Within r²SCAN+rVV10, a free-standing HfO2 slab (parent phase: monoclinic P21/c, orientation: (-111), cation layers: 4) (bare) (remark: not checked against measurements) is found to have a surface stress along the 6.69 Å cell edge (tensile positive) of 3.92 N/m, a surface stress ⊥ 6.69 Å cell edge (+ tensile, − compressive) of 2.43 N/m and an absolute shear surface stress along the 6.69 Å lattice vector of 0.10 N/m.